DFT results

CeP5 [No. 11] / LDA / TDDFT absorption depth at 30.4 nm: 76.4 nm / TDDFT absorption depth at 58.4 nm: 18.0 nm / TDDFT reflectance at 30.4 nm: 0.48 % / TDDFT reflectance at 58.4 nm: 7.4 % / 1/e absorption depth at 30.4 nm normalised to that at 58.4 nm: 4.2
K3BAs2 [No. 15] / r2SCAN+rVV10 / volume per atom: 30.3 Å³ per atom
glaserite-type K3TmV2O8 / r2SCAN, with a core hole / average O 1s binding energy (core-hole method): 527.92 eV / ΔE_B of O 1s (max − min over sites): 0.29 eV
lithium strontium orthosilicate [No. 152] / r²SCAN (remark: without LO-TO splitting) / highest-frequency Γ mode without LO–TO splitting: 965 cm⁻¹